DFT results

Formula  Space group  System  Method  Remark  Result
Sn$_{2}$CdMg$_{3}$O$_{8}$  Imm2  neutral Cd antisite on the Mg site (4-fold site), 28-atom cell  HSE06  -  theoretical widest gap near the Fermi level 3.576 eV; theoretical gap between filled and empty levels 3.576 eV
europium hydride bromide (EuHBr)  P4/nmm  -  PBEsol  -  volume 19.4 Å³/atom
AlNi$_{2}$V  P4/mmm  neutral vanadium antisite on the Ni site, 32-atom cell  r2SCAN  -  density of states within about 0.4 eV of the Fermi level 0.839 states/eV per atom
Al$_{2}$GaY  P4/mmm  Si at the Al position, 1 in 16  LDA  -  density of states within about 0.4 eV of the Fermi level 0.356 states/eV per atom
MoRu2Ni  P4/mmm  neutral Mo-on-Ni antisite, 32-atom cell, from the pure elements  mBEEF  doubtful: it includes the strain energy of another functional's geometry  formation energy 0.73 eV
Pt2Co2SiGe  P4mm  -  HSE06  -  density of states within about 0.4 eV of the Fermi level 0.185 states/eV per atom; spin polarisation near the Fermi level -37.22 %; largest spin moment on one atom 1.413 μB
PtTe$_{5}$  Cmmm  Pd at the Pt position, 1 in 6  PBEsol  doubtful  substitution energy -0.04 eV
Ga5P4Sb  I-4  (100) surface, 8.8 Å film  PBEsol  -  surface energy 1.00 J/m2